Computed values

formula & case & method & remark & mean Br-Ru ICOHP (added Br bonded to 1 Al and 2 Ru) [eV] & mean Br-Ru bond order ICOBI (added Br bonded to 1 Al and 2 Ru) & mean Br-Al ICOHP (added Br bonded to 1 Al and 2 Ru) [eV] & mean Br-Al bond order ICOBI (added Br bonded to 1 Al and 2 Ru) \\
\hline
initially bare RuAl(110), after adsorbing 8.0 Br per nm² & 1.00 nm² cell & r2SCAN+rVV10 & from a provisional projection; r2SCAN+rVV10's magnetism here may be an artefact & -1.46 & 0.27 & -4.02 & 0.51 \\